First-principles data

## SrTm2O4 (#62), (1 0 0) face, outermost layer half a layer of Sr, subsurface O
r2SCAN meta-GGA results
remark: 4f levels left out
calculated surface gap: 2.60 eV

## Cu4Mo5O17 (#2), (1 0 0) face, outermost layer half a layer of O, subsurface O, half a layer of O and O
r2SCAN meta-GGA results
calculated surface gap: 0.88 eV

## KAs4O6(N3) (P6/mmm), (0001) surface, ending in half a plane of K over 3 O
r2SCAN meta-GGA results
calculated surface gap: 3.36 eV

## DySI (#59), (0 1 3) face, outermost layer I, subsurface Dy, I, S, S and Dy
r2SCAN+rVV10 results
remark: 4f levels left out
calculated surface gap: 2.93 eV

## MnGa2F6 (#15), (0 1 0) face, outermost layer 2 F, subsurface 2 F and 2 Ga
r2SCAN+U results
calculated surface gap: 3.79 eV

## C10H10Cl4MnN2 (C2/c), (20-1) surface, ending in H over CH
r2SCAN+rVV10 results
calculated surface gap: 0.56 eV

## La4PdO7 (#12), (2 0 -1) face, outermost layer O, subsurface La
r2SCAN meta-GGA results
calculated surface gap: 0.72 eV

## orthorhombic perovskite barium plutonate, (0 0 1) face, outermost layer 2 O, subsurface O
r2SCAN meta-GGA results
calculated surface gap: 0.78 eV